Simulation summary

## FeCo7 [Immm]
r2SCAN results
CIE 1976 lightness: 75
redness (a*): -2
b*: -6
chroma C*: 6

## Pd7SnSe2 [I4/mmm]
r2SCAN results
CIE 1976 lightness: 77
redness (a*): 3
b*: 5
chroma C*: 6

## Sr3Ag4In4 [Immm]
r2SCAN results
CIE 1976 lightness: 86
redness (a*): -1
b*: 17
chroma C*: 17

## AgZn8 [I4/mmm]
r2SCAN results
CIE 1976 lightness: 95
redness (a*): -2
b*: 6
chroma C*: 6

## Ca4CuZn [P4/mmm]
r2SCAN results
CIE 1976 lightness: 88
redness (a*): -6
b*: 22
chroma C*: 22

## NiCuZn [Imm2]
r2SCAN results
CIE 1976 lightness: 82
redness (a*): 1
b*: 6
chroma C*: 6

## La2ScIr4Ga3 [P-4m2]
r2SCAN results
CIE 1976 lightness: 76
redness (a*): 1
b*: -1
chroma C*: 1

## Zn3Ga3Al2 [P-1]
r2SCAN results
CIE 1976 lightness: 94
redness (a*): 0.00
b*: -1
chroma C*: 1

## Mg5In4 [P6_3/mcm]
r2SCAN results
CIE 1976 lightness: 95
redness (a*): 0.00
b*: 0.00
chroma C*: 0.00

## PdPtZn [Cmcm]
r2SCAN results
CIE 1976 lightness: 81
redness (a*): 0.00
b*: 4
chroma C*: 4

## Y6Ge3AsS2 [C2/m]
r2SCAN results
CIE 1976 lightness: 64
redness (a*): 3
b*: 1
chroma C*: 3

## V3MoCr2 [P4/mmm]
r2SCAN results
CIE 1976 lightness: 81
redness (a*): -1
b*: 0.00
chroma C*: 1

## NbCoIr [P6_3/mmc]
r2SCAN results
CIE 1976 lightness: 80
redness (a*): 2
b*: 0.00
chroma C*: 2

## Pt3Ga4 [C2/m]
r2SCAN results
CIE 1976 lightness: 78
redness (a*): 0.00
b*: -2
chroma C*: 3

## Ta2Pd9Sn [P4/mmm]
r2SCAN results
CIE 1976 lightness: 83
redness (a*): -2
b*: 3
chroma C*: 3

## MgZrAuZn [F-43m]
r2SCAN results
CIE 1976 lightness: 75
redness (a*): -1
b*: 5
chroma C*: 5

## Co3Ni [Pmmn]
r2SCAN results
CIE 1976 lightness: 87
redness (a*): -1
b*: 2
chroma C*: 2

## Ni5SnTe2 [I4/mmm]
r²SCAN+rVV10 results
CIE 1976 lightness: 82
redness (a*): 0.00
b*: 9
chroma C*: 9

## MgZn6Ga [Pmm2]
r2SCAN results
CIE 1976 lightness: 91
redness (a*): 1
b*: -3
chroma C*: 3

## Y2Ag3Al5 [Ibam]
r2SCAN results
CIE 1976 lightness: 74
redness (a*): 2
b*: -2
chroma C*: 2

## ordered Ta2Ge0.5Si0.5C [P-6m2]
r2SCAN results
CIE 1976 lightness: 80
redness (a*): -5
b*: 7
chroma C*: 9

## Y3Pd12Al [P4/mmm]
r2SCAN results
CIE 1976 lightness: 77
redness (a*): -1
b*: -4
chroma C*: 4

## BaCa4Ge3 [P4/mmm]
r2SCAN results
CIE 1976 lightness: 69
redness (a*): 1
b*: -9
chroma C*: 9

## ScNiCu2 [I-4m2]
r2SCAN results
CIE 1976 lightness: 79
redness (a*): 2
b*: 1
chroma C*: 2